crystal & symmetry & case & functional & remark & on-site magnetic moment of As in the +1 charge state, integrated over the PAW sphere [Bohr magnetons] \\
\hline
4H-SiC & P6$_3$mc & As at an interstitial site ($\mathrm{As_{i}}$) & r²SCAN & the spin is unsure; a lower state may be missing; the guest may have taken a host atom's site; this charge state isn't settled & 0.00 \\